calcite-type aluminium orthoborate (#167), V_O⁰ defect, O-rich / r²SCAN+rVV10 / formation enthalpy: 7.3 eV
In₆Se₇ (#11), V_In⁰ defect, In-rich / r2SCAN / formation enthalpy: 0.4 eV
HgIn₂Se₃ (#12), V_In⁰ defect, In-rich / r²SCAN+rVV10 / formation enthalpy: 2.7 eV
Sr₃Ge₂N₂ (#11), V_N⁰ defect, N-rich / r2SCAN / formation enthalpy: 1.5 eV
FePt₂ (#141), V_Fe⁰ defect, Fe-rich / r2SCAN / formation enthalpy: 1.5 eV
CaMg₁₁Pd (#12), V_Ca⁰ defect, Ca-rich / r2SCAN / formation enthalpy: 2.3 eV
Cu₂GaGePS₃ (#8), V_Cu⁰ defect, Cu-rich / r2SCAN / formation enthalpy: 0.4 eV
Cs2ZnSe2 (Ibam), neutral Se vacancy, Se-rich / HSE06 / formation enthalpy: 3.7 eV
MgAl2GeN4 (Pmn21), neutral N vacancy, N-rich / r2SCAN / formation enthalpy: 4.8 eV
PrTa2N4 (Cmcm), neutral N vacancy, N-rich / r2SCAN / formation enthalpy: 2.7 eV
CaAgGe (C2/m), neutral Ca vacancy, Ca-rich / r2SCAN / formation enthalpy: 2.9 eV
CuGeAsS (#29), V_S⁰ defect, S-rich / r2SCAN / formation enthalpy: 1.9 eV
Fe₃Ir₁₃ (#38), V_Fe⁰ defect, Fe-rich / r2SCAN / formation enthalpy: 2.2 eV
HfTa₂C₃ (#71), V_C⁰ defect, C-rich / r2SCAN / formation enthalpy: 0.7 eV
MnFe₄Al₃ (#123), V_Mn⁰ defect, Mn-rich / r2SCAN / formation enthalpy: 1.5 eV
EuHfN₂ (#166), V_N⁰ defect, N-rich / r2SCAN / formation enthalpy: 3.9 eV
LiCuO (#139), V_O⁰ defect, O-rich / r2SCAN / formation enthalpy: 4.5 eV
Na₂GeTeO₆ (#163), V_O⁰ defect, O-rich / r2SCAN / formation enthalpy: 3.0 eV
Y3Zr2N4 (P-3m1), neutral N vacancy, N-rich / r2SCAN / formation enthalpy: 4.2 eV
Ca2MnPt2 (Immm), neutral Mn vacancy, Mn-rich / r2SCAN / formation enthalpy: 1.1 eV
Rb2TaNiSe4 (C2/c), neutral Ta vacancy, Ta-rich / r²SCAN+rVV10 / formation enthalpy: 4.2 eV
SrLaTa₂O₃N₃ (#7), V_N⁰ defect, N-rich / r2SCAN / formation enthalpy: 3.5 eV
Hf2TiN2 (C2/m), neutral N vacancy, N-rich / r2SCAN / formation enthalpy: 4.2 eV
TiVSiC (#164), v_Si⁰ defect, Si-rich / r2SCAN / formation enthalpy: 2.0 eV